SevenNet-l3i5 (machine-learned potential) predicts that PtIr3SiGe3 in Pm has a lowest optical phonon frequency at Γ (imaginary shown as negative) of 60.06 1/cm.
r²SCAN predicts that B2 CoGa (under biaxial strain of -3% in the (001) plane) (remark: doubtful: differences from other cells or methods may come from unequal k-meshes, smearings or other settings) has a lowest optical phonon frequency at Γ (imaginary shown as negative) of 245.2 1/cm.
LDA predicts that 2H-WSe2 in P63/mmc has a lowest optical phonon frequency at Γ (imaginary shown as negative) of 25.32 1/cm.
MACE-MPA-0 (machine-learned potential) predicts that RuAl2 intermetallic in I4/mmm (uniaxial strain ε = -1% along [100]) has a lowest optical phonon frequency at Γ (imaginary shown as negative) of 230.3 1/cm.
PET-MAD-S 1.6 (machine-learned potential) gives a sheet of Sb2S3 a lowest optical phonon frequency at Γ (imaginary shown as negative) of 47.48 1/cm.
MACE-MPA-0 (machine-learned potential) gives Nb2RuCo in P4/mmm (remark: not the ground state) a lowest optical phonon frequency at Γ (imaginary shown as negative) of -25.80 1/cm.
PET-OMat-S (machine-learned potential) gives Li3LaBi2 intermetallic in P-3m1 (under biaxial strain of -1% in the (0001) plane) a lowest optical phonon frequency at Γ (imaginary shown as negative) of 62.52 1/cm.
SevenNet-0 (machine-learned potential) predicts that YBO3 in R-3c has a lowest optical phonon frequency at Γ (imaginary shown as negative) of -740.2 1/cm.